Simulation summary

HSE06 hybrid DFT predicts that the (110) surface plane of cubic VRu₂Zn (Fm-3m) (8.4 Å thick film) has a work function φ of 4.63 eV. DFT-LDA predicts that a neutral In vacancy (next to 4 Ag and 8 In) in AgIn4 (I4/mmm) (25-atom cell, Ag-rich) (remark: doubtful: it includes the strain energy of another functional's geometry) has a defect formation enthalpy ΔHf of 0.85 eV. MACE-MPA-0 (machine-learned potential) gives the (11-20) surface plane of NiAs-type baria (7.5 Å thick film) a specific surface energy of 0.48 J/m^2. evGW@r2SCAN gives triclinic Ga₂PAs (P1) (biaxially strained by +2% in the (010) plane ({110} in cubic notation)) a calculated largest spacing between adjacent energy levels near the Fermi level of 1.748 eV and a calculated highest occupied to lowest unoccupied eigenvalue gap of 1.748 eV. As measured, unstrained GaP0.5As0.5 (alloy, F-43m) has a band gap of 2.05 eV. PBEsol+D3(BJ) predicts that the (100) surface plane of tetragonal NaAgIn₂Te₄ (I-42m) (9.6 Å thick film) has a calculated VBM–CBM gap of 0.52 eV. GGA-PBEsol gives neutral V_Ca in a sheet of CaPS₃ (40-site supercell) a calculated largest spacing between adjacent energy levels near the Fermi level of 2.812 eV and a calculated highest occupied to lowest unoccupied eigenvalue gap of 0.066 eV. optB88-vdW gives Ta2Ir2Au (P4/mbm) a density of states N(E) averaged over approximately EF ± 0.4 eV of 0.607 states/eV per atom. SOGGA gives Ta3TiP4 (C2) (remark: doubtful: it includes the strain energy of another functional's geometry) an enthalpy of formation of -1.06 eV atom⁻¹. HSE06 hybrid DFT gives the (001) surface plane of ullmannite-type IrSbSe (6.2 Å thick film) an average distance from each atom to its closest neighbor of 2.475 angstrom, a slab thickness between the outermost nuclei of 4.606 angstrom and a smallest interatomic separation of 2.410 angstrom. r2SCAN meta-GGA gives the (110) surface plane of cubic Rh₂CuAl (Fm-3m) (8.3 Å thick film) an average distance from each atom to its closest neighbor of 2.522 angstrom, a slab thickness between the outermost nuclei of 6.464 angstrom and a smallest interatomic separation of 2.505 angstrom. HSE06 hybrid DFT predicts that neutral V_S (next to 4 Mo) in Chevrel-phase YMo₆S₈ (R-3) (30-atom supercell, referenced to the pure elements) (remark: doubtful: it includes the strain energy of another functional's geometry) has a defect formation enthalpy ΔHf of 3.42 eV. r2SCAN meta-GGA predicts that Ti_Sc in pyrochlore Sc₂Mn₂O₇ (sublattice concentration 1/8) has a cell length a of 9.600 angstrom, a mean distance between the dopant and its 8 nearest neighbours of 2.253 angstrom and a per-atom volume change ΔV/V0 of 0.732 %. HSE06+D3(BJ) predicts that neutral V_Pt (site 2 of 2) in trigonal Zr₂Pt₃Se₁₀ (P-3m1) (45-atom supercell, referenced to the pure elements) (remark: doubtful: it includes the strain energy of another functional's geometry) has a defect formation enthalpy ΔHf of 4.01 eV. r2SCAN meta-GGA gives neutral Wᵢ in rhombohedral TaWMoP₃ (R3) (24-site supercell) a density of states N(E) averaged over approximately EF ± 0.4 eV of 0.407 states/eV per atom. optB88-vdW predicts that the (100) surface plane of tetragonal SrHfIr₂Al (I-4m2) (17.0 Å thick film) (remark: doubtful: it includes the strain energy of another functional's geometry) has a specific surface energy of 1.66 J/m^2. optB88-vdW predicts that a neutral K vacancy (3-fold site) in KBiO3 (Pn-3) (60-atom cell, from the pure elements) has a defect formation enthalpy ΔHf of 4.92 eV. BEEF-vdW gives Zn_Cu in cubic Cu₃SbS₄ (P-43m) (sublattice concentration 1/12) (remark: doubtful: it includes the strain energy of another functional's geometry) a substitution energy E_sub of -0.79 eV. DFT-LDA predicts that wurtzite beryllium monoxide has a calculated largest spacing between adjacent energy levels near the Fermi level of 7.933 eV and a calculated highest occupied to lowest unoccupied eigenvalue gap of 7.933 eV. Experiment gives BeO (P63mc) a band gap of 10.2 eV (bromellite). GGA-PBEsol gives monoclinic V₂Ti₂O₇ (C2/m) an enthalpy of formation of -2.64 eV atom⁻¹. GGA-PBEsol predicts that the (110) surface of Ti6N5 (C2/m) (12.8 Å film) has a specific surface energy of 2.74 J/m^2. HISS predicts that Zn_Pd (next to 7 Ge and 1 Pd) in rhombohedral Pd₃Ge₄ (R-3m) (sublattice concentration 1/12) has a density of states N(E) averaged over approximately EF ± 0.4 eV of 0.298 states/eV per atom. r2SCAN meta-GGA gives Y substituting for Zr in Zr6GaBi (Pm-3) (1 in 24) a cell length a of 5.620 angstrom, a mean distance between the dopant and its 14 nearest neighbours of 3.316 angstrom and a per-atom volume change ΔV/V0 of 1.053 %. r2SCAN meta-GGA gives the (001) surface of HfZr2Ti2N5 (Immm) (15.6 Å film) (remark: doubtful) a density of states N(E) averaged over approximately EF ± 0.2 eV of 0.439 states/eV per atom. WC predicts that Au_Pd (site 3 of 3) in tetragonal La₂Pd₄InSi₃ (P-4m2) (sublattice concentration 1/16) (remark: doubtful: it includes the strain energy of another functional's geometry) has a substitution energy E_sub of 0.45 eV.